Calculated properties

| Formula | Space group | System | Method | Remark | Isotropic ¹⁷⁷Hf hyperfine coupling a [MHz] | Axial ¹⁷⁷Hf hyperfine coupling b (A∥ = a + 2b) [MHz] |
|---|---|---|---|---|---|---|
| monoclinic hafnium oxide | P2_1/c, No. 14 | point defect C_i, charge +1, spin 1/2, about C1 symmetry, nucleus: Hf with 7 O at 2.05 to 2.34 Å and 1 C at 2.32 Å, 2.32 Å from the atom with the most spin | DFT-HSE06 | the isotropic part lacks core polarization | -18.2 | -0.72 |